Relaxed structures from a DFT study of the ligand transfer O* + Hacnac → O-H* + acnac* (acnac = 4-iminopent-2-en-2-olate), which hands acnac to a top Y atom (originally bonded to 5 O) on bare bixbyite Y2O3(111)

They can include metastable forms and reference structures, such as a clean host or a free molecule. Learned potentials proposed many of the starting structures, and made any amorphous part.

A slab (C5H9NO73Y48), relaxed in r2SCAN+rVV10 with the first 40 atoms held:
136
Lattice="14.9658 0 0 -7.4829 12.9608 0 0 0 25" pbc="T T F"
O -0.028 6.558 6
O -1.793 9.699 6
O 1.81 9.658 6.001
O 3.585 6.307 6.317
O -3.818 6.697 6.316
O 0.222 12.912 6.317
O 9.199 3.11 6.449
O 7.665 6.412 6.45
O 10.955 0.029 6.457
O 5.573 3.434 6.451
O 2.027 3.454 6.459
O 9.457 9.473 6.458
Y -0.003 8.639 6.75
Y 7.278 2.026 6.811
Y 9.565 5.29 6.811
Y 5.596 5.64 6.811
Y -1.866 5.791 6.893
Y 3.394 8.45 6.894
Y -1.538 11.675 6.894
Y 11.103 2.109 7.04
Y 3.754 2.286 7.041
Y 1.62 5.534 7.039
Y 7.582 8.562 7.041
Y -3.504 8.785 7.039
Y 1.873 11.597 7.039
Y 0.318 2.337 7.259
Y -5.621 11.512 7.259
Y 5.294 12.068 7.259
O 1.976 0.774 7.368
O 13.301 1.325 7.368
O 7.161 10.857 7.368
O 5.379 0.816 7.641
O 11.563 4.25 7.64
O 5.496 7.889 7.642
O -0.355 4.382 7.806
O 3.86 10.463 7.806
O -3.515 11.071 7.805
O -1.696 7.598 8.076
O 1.743 7.694 8.076
O -0.058 10.624 8.076
O 7.558 2.278 8.976
O 5.684 5.277 8.976
O 9.214 5.403 8.978
O 10.994 1.899 9.216
O 3.627 2.484 9.215
O 7.817 8.574 9.216
O 0.289 2.109 9.438
O 2.005 5.126 9.358
O -4.047 8.649 9.356
O -5.801 11.647 9.438
O 2.03 12.141 9.358
O 5.506 12.16 9.437
Y 2.134 0.877 9.833
Y 5.575 1.342 9.804
Y 13.135 1.412 9.829
Y 11.012 4.16 9.809
Y 5.832 7.453 9.824
Y 7.171 10.666 9.832
Y 0.003 4.321 10.017
Y 7.481 4.323 10.006
Y -3.744 10.791 10.01
Y 3.738 10.803 10.014
Y 9.106 1.183 10.228
Y 3.949 4.492 10.231
Y 1.839 7.226 10.214
Y 9.38 7.299 10.224
Y -2.137 7.754 10.199
Y 0.306 10.931 10.199
O -0.3 6.517 10.596
O 1.973 9.453 10.586
O -1.684 9.942 10.599
O -2.012 3.509 10.678
O 5.445 9.472 10.677
O -3.439 12.935 10.668
O 7.135 0.067 10.828
O 11.335 6.149 10.825
O 3.957 6.73 10.843
O 5.774 3.235 11.044
O 9.278 3.366 11.063
O 7.408 6.354 11.054
O 13.214 0.944 11.959
O 1.679 1.026 11.96
O 7.541 10.974 11.961
O 0.352 4.248 12.238
O -3.975 10.518 12.227
O 3.618 11.147 12.223
O 9.448 0.755 12.405
O 3.414 4.355 12.381
O 9.583 7.819 12.397
O 1.634 7.343 12.633
O -1.984 7.857 12.682
O 0.311 10.749 12.671
Y -0.319 6.297 12.779
Y 2.184 9.531 12.766
Y -1.864 10.077 12.776
Y 7.366 0.073 12.997
Y -1.628 3.096 12.982
Y 11.205 6.345 12.994
Y 5.6 10 12.99
Y -3.991 12.787 12.959
Y 11.562 0.187 13.138
Y 1.874 2.851 13.149
Y 3.811 6.507 13.109
Y 9.012 9.918 13.144
Y 9.357 2.996 13.229
Y 5.389 3.349 13.198
Y 7.679 6.611 13.218
Y 7.48 12.959 13.277
O -2.034 5.172 13.593
O 9.384 5.204 13.604
O 5.78 5.519 13.61
O 4.005 8.62 13.559
O -1.988 12.111 13.607
O 3.836 1.89 13.667
O 7.286 2.22 13.656
O 11.37 2.333 13.722
O 7.256 8.688 13.727
O 5.663 11.944 14.037
O 0.014 2.077 14.052
O -5.695 11.898 14.053
O 3.02 5.796 15.238
H -0.041 4.921 15.261
H 0.681 6.587 15.349
C 2.102 5.024 15.624
H 4.693 4.769 15.695
C 0.701 5.568 15.743
C 2.321 3.669 15.96
N 4.718 3.785 15.954
C 3.583 3.099 16.132
H 4.593 1.221 16.199
H 1.462 3.05 16.193
H 5.596 3.364 16.217
H 2.837 1.114 16.366
C 3.715 1.701 16.63
H 0.41 5.616 16.796
H 3.808 1.719 17.721

A slab (C5H9NO73Y48), relaxed in r2SCAN+rVV10 with the first 40 atoms held:
136
Lattice="14.9658 0 0 -7.4829 12.9608 0 0 0 25" pbc="T T F"
O -0.028 6.558 6
O -1.793 9.699 6
O 1.81 9.658 6.001
O 3.585 6.307 6.317
O -3.818 6.697 6.316
O 0.222 12.912 6.317
O 9.199 3.11 6.449
O 7.665 6.412 6.45
O 10.955 0.029 6.457
O 5.573 3.434 6.451
O 2.027 3.454 6.459
O 9.457 9.473 6.458
Y -0.003 8.639 6.75
Y 7.278 2.026 6.811
Y 9.565 5.29 6.811
Y 5.596 5.64 6.811
Y -1.866 5.791 6.893
Y 3.394 8.45 6.894
Y -1.538 11.675 6.894
Y 11.103 2.109 7.04
Y 3.754 2.286 7.041
Y 1.62 5.534 7.039
Y 7.582 8.562 7.041
Y -3.504 8.785 7.039
Y 1.873 11.597 7.039
Y 0.318 2.337 7.259
Y -5.621 11.512 7.259
Y 5.294 12.068 7.259
O 1.976 0.774 7.368
O 13.301 1.325 7.368
O 7.161 10.857 7.368
O 5.379 0.816 7.641
O 11.563 4.25 7.64
O 5.496 7.889 7.642
O -0.355 4.382 7.806
O 3.86 10.463 7.806
O -3.515 11.071 7.805
O -1.696 7.598 8.076
O 1.743 7.694 8.076
O -0.058 10.624 8.076
O 7.53 2.3 8.969
O 5.667 5.277 8.979
O 9.205 5.417 8.972
O 11.003 1.91 9.202
O 3.628 2.477 9.217
O 7.817 8.573 9.211
O 2.038 12.128 9.342
O 0.281 2.105 9.445
O 2.002 5.123 9.362
O -4.047 8.66 9.362
O -5.803 11.652 9.44
O 5.507 12.154 9.44
Y 2.136 0.88 9.836
Y 5.594 1.322 9.83
Y 11.01 4.173 9.801
Y 5.844 7.454 9.807
Y 7.17 10.664 9.822
Y 13.117 1.404 9.852
Y -0.004 4.311 10.019
Y 7.474 4.326 10.01
Y -3.745 10.804 10.021
Y 3.736 10.802 10.017
Y 9.104 1.191 10.176
Y 3.945 4.464 10.228
Y 1.826 7.222 10.2
Y 9.381 7.304 10.223
Y -2.137 7.77 10.2
Y 0.312 10.94 10.208
O -0.296 6.52 10.602
O 1.983 9.434 10.601
O -1.686 9.956 10.593
O -2.02 3.511 10.685
O 5.445 9.461 10.673
O -3.448 12.946 10.69
O 11.338 6.163 10.821
O 3.961 6.729 10.827
O 7.17 0.057 10.851
O 9.277 3.404 11.031
O 5.75 3.235 11.057
O 7.401 6.364 11.057
O 7.542 10.966 11.949
O 13.167 0.948 11.987
O 1.683 1.055 11.968
O 0.332 4.234 12.246
O -3.962 10.542 12.247
O 3.62 11.117 12.236
O 9.531 0.833 12.258
O 3.383 4.364 12.4
O 9.58 7.831 12.392
O 1.659 7.294 12.681
O -1.975 7.873 12.677
O 0.333 10.705 12.661
Y -0.33 6.296 12.777
Y 2.194 9.512 12.783
Y -1.847 10.108 12.772
Y -1.646 3.095 12.976
Y 11.205 6.365 12.99
Y 3.856 6.504 12.994
Y 5.609 9.982 12.981
Y -3.956 12.82 13.007
Y 7.541 0.045 13.088
Y 9.022 9.931 13.144
Y 11.474 0.141 13.198
Y 1.845 2.838 13.171
Y 9.36 3.004 13.191
Y 5.403 3.321 13.223
Y 7.682 6.61 13.221
Y 7.462 12.95 13.233
O 7.319 2.221 13.574
O -2.044 5.178 13.579
O 9.388 5.214 13.584
O 5.765 5.504 13.587
O 4.022 8.582 13.579
O -1.92 12.158 13.571
O 7.266 8.689 13.738
O 3.796 1.944 13.755
O 11.36 2.349 13.811
O -5.701 11.915 14.033
O 5.688 11.905 14.037
O -0.029 2.055 14.084
O 2.049 12.847 14.81
H 11.472 1.564 15.411
H 0.542 10.831 15.518
H 13.085 1.313 15.892
C 2.075 12.257 15.947
N 12.12 1.022 16.016
C 0.827 11.511 16.329
H 0.005 12.226 16.43
H 6.133 11.712 16.517
C 4.415 12.865 16.682
C 3.176 12.21 16.803
H 0.925 10.956 17.259
C 5.615 12.251 17.32
H 3.12 11.488 17.606
H 13.778 0.044 17.718
H 5.343 11.545 18.101

A slab (C5H9NO73Y48), relaxed in r2SCAN+rVV10 with the first 40 atoms held:
136
Lattice="14.9658 0 0 -7.4829 12.9608 0 0 0 25" pbc="T T F"
O -0.028 6.558 6
O -1.793 9.699 6
O 1.81 9.658 6.001
O 3.585 6.307 6.317
O -3.818 6.697 6.316
O 0.222 12.912 6.317
O 9.199 3.11 6.449
O 7.665 6.412 6.45
O 10.955 0.029 6.457
O 5.573 3.434 6.451
O 2.027 3.454 6.459
O 9.457 9.473 6.458
Y -0.003 8.639 6.75
Y 7.278 2.026 6.811
Y 9.565 5.29 6.811
Y 5.596 5.64 6.811
Y -1.866 5.791 6.893
Y 3.394 8.45 6.894
Y -1.538 11.675 6.894
Y 11.103 2.109 7.04
Y 3.754 2.286 7.041
Y 1.62 5.534 7.039
Y 7.582 8.562 7.041
Y -3.504 8.785 7.039
Y 1.873 11.597 7.039
Y 0.318 2.337 7.259
Y -5.621 11.512 7.259
Y 5.294 12.068 7.259
O 1.976 0.774 7.368
O 13.301 1.325 7.368
O 7.161 10.857 7.368
O 5.379 0.816 7.641
O 11.563 4.25 7.64
O 5.496 7.889 7.642
O -0.355 4.382 7.806
O 3.86 10.463 7.806
O -3.515 11.071 7.805
O -1.696 7.598 8.076
O 1.743 7.694 8.076
O -0.058 10.624 8.076
O 7.555 2.281 8.981
O 5.683 5.265 8.978
O 9.205 5.399 8.979
O 10.99 1.901 9.209
O 3.629 2.48 9.213
O 7.82 8.571 9.211
O 0.287 2.11 9.44
O 2.005 5.121 9.362
O -4.043 8.653 9.363
O -5.804 11.651 9.442
O 2.034 12.142 9.358
O 5.508 12.155 9.435
Y 2.136 0.883 9.842
Y 5.577 1.337 9.808
Y 13.131 1.412 9.81
Y 11.008 4.164 9.803
Y 5.848 7.449 9.808
Y 7.169 10.661 9.824
Y -0.002 4.337 10.032
Y 7.477 4.317 10.02
Y -3.743 10.794 10.021
Y 3.737 10.8 10.015
Y 9.11 1.183 10.228
Y 3.943 4.473 10.228
Y 1.818 7.225 10.212
Y 9.385 7.3 10.22
Y -2.12 7.748 10.211
Y 0.305 10.931 10.199
O -0.294 6.519 10.616
O 1.973 9.458 10.579
O -1.683 9.943 10.607
O -2.019 3.502 10.669
O 5.442 9.459 10.678
O -3.439 12.944 10.685
O 7.144 0.067 10.826
O 11.333 6.152 10.819
O 3.976 6.725 10.812
O 5.752 3.23 11.062
O 9.287 3.366 11.066
O 7.406 6.351 11.059
O 13.187 0.933 11.938
O 1.702 1.061 11.972
O 7.538 10.956 11.95
O -3.974 10.527 12.238
O 3.622 11.13 12.233
O 0.326 4.241 12.257
O 9.47 0.756 12.403
O 3.388 4.375 12.401
O 9.572 7.821 12.39
O 1.691 7.336 12.567
O -1.983 7.857 12.697
O 0.316 10.745 12.671
Y 2.177 9.523 12.762
Y -1.866 10.082 12.785
Y -1.635 3.082 12.937
Y -0.294 6.303 12.883
Y 7.379 0.074 12.995
Y 11.202 6.363 12.984
Y 3.842 6.524 12.986
Y 5.598 9.987 12.995
Y -3.987 12.822 13
Y 11.563 0.176 13.147
Y 9.016 9.916 13.142
Y 1.845 2.865 13.202
Y 9.369 2.995 13.232
Y 5.388 3.344 13.226
Y 7.677 6.604 13.224
Y 7.479 12.937 13.222
O 7.3 2.229 13.597
O -2.079 5.15 13.587
O 9.386 5.204 13.603
O 5.755 5.518 13.599
O 3.997 8.606 13.595
O -1.98 12.13 13.582
O 7.254 8.68 13.728
O 3.803 1.945 13.762
O 11.387 2.318 13.785
O -0.022 2.023 14.012
O -5.706 11.901 14.033
O 5.674 11.934 14.034
O 0.407 6.115 15.115
H -1.326 4.77 15.33
H 2.721 7.08 15.31
H 3.507 5.468 15.574
C 1.331 5.468 15.686
C 2.68 6.133 15.855
N -1.229 4.01 16.013
H 12.923 3.419 16.106
C 1.167 4.179 16.22
H -0.076 1.447 16.325
C -0.063 3.528 16.406
H 2.029 3.713 16.681
H 2.848 6.369 16.908
C -0.091 2.213 17.106
H -1.004 2.094 17.69
H 0.774 2.078 17.751
